DFT results

transition-state theory on optB88-vdW//r2SCAN+rVV10 (no better than guessing on published processes) gives the initial uptake of bis(ethylbenzene)molybdenum with no inhibitor on bare Mo(110) versus amorphous SiO2 with 4.1 Si-CH3 per nm² (p_precursor = 10 Pa) (remark: r2SCAN+rVV10 missed its lab check on sticking probabilities; first steps on ideal surfaces, not a film's selectivity; one patch of a glass that a learned potential made; the slab may have a lower form; this approach missed its lab check on selectivity; uptake on Mo(110) may be too high; uptake on methylated SiO2 is rough) a log10 of the uptake rate on Mo(110) over that on methylated SiO2 (150 °C) of 23.4, a log10 of the uptake rate on Mo(110) over that on methylated SiO2 (250 °C) of 18.7 and a log10 of the uptake rate on Mo(110) over that on methylated SiO2 (350 °C) of 15.6.